Crystal, System, Method, Remark, Quadrupole coupling eQVzz/h of ⁷⁵As [MHz], Net spin on the atom (in its Voronoi cell) [electrons]
gallium(III) arsenide, "chlorine substitutional on arsenic (Cl_As), charge +1, spin 1/2, about C3v symmetry, nucleus: As with 4 Ga at 2.45 to 2.46 Å, 8.39 Å from the atom with the most spin, mean of 6 alike", DD-PBE0 on HSE06 geometries, this charge is never the stable one, 7.55, 0.002